Computed values

compound & symmetry & system & method & energy relative to the unstrained cell [meV/atom] & mean in-plane stress, positive in tension [GPa] \\
\hline
silica & P6$_4$22 & +1.6% biaxial strain in the (0001) plane & non-SCC DFTB (tight binding) & 2.857 & 2.205 \\
hafnium niobium oxide HfNb$_3$O$_8$ & Pmmm & +1.6% biaxial strain in the (001) plane & MACE-MPA-0 (machine-learned potential) & 7.800 & 6.114 \\